HISS + transition-state theory with r2SCAN prefactors run on O vacancy in a-InGaZnO4 (quench rate 3 K/ps), 168-atom sample no. 8 (remark: a learned potential made the glass; not checked against measurements; corrected for the glass's own relaxation) finished: log10 of the defect's diffusivity in cm²/s (at 100 °C, Fermi level at the conduction band minimum, with trapping at charge 0) = -25.7, log10 of the defect's diffusivity in cm²/s (at 200 °C, Fermi level at the conduction band minimum, with trapping at charge 0) = -20.1, log10 of the defect's diffusivity in cm²/s (at 300 °C, Fermi level at the conduction band minimum, with trapping at charge 0) = -16.4, log10 of the defect's diffusivity in cm²/s (at 400 °C, Fermi level at the conduction band minimum, with trapping at charge 0) = -13.9